{"compound": "Ca2MgPd3As4", "space_group": "P-4m2", "system": "Pt substituting for Pd (4-fold site), 1 in 12", "method": "PET-OMat-S (machine-learned potential)", "energy of substitution [eV]": 0.09}
{"compound": "MoRu", "space_group": "C2", "system": "(100) surface, 3.5 Å film", "method": "DFT-r2SCAN", "surface energy [J m⁻²]": 2.79}
{"compound": "AlFeNi2C", "space_group": "P4/mmm", "method": "DFT-PBEsol", "incompressibility [GPa]": 217}
{"compound": "(11-20) AgInSe2 surface", "space_group": "P3m1", "system": "8.6 Å thick", "method": "DFT (LDA)", "E_vac − E_VBM [eV]": 5.71}